At the PET-MAD-S 1.6+D3(BJ) (machine-learned potential) level, ordered MgSe₀.₅Te₀.₅ (space group R3m) shows an energy relative to the P3m1 structure of 1.70 meV/atom.

At the r²SCAN level, ordered ZnSe₀.₅Te₀.₅ (space group P4̄m2) shows an energy relative to the P3m1 structure of -10.84 meV/atom.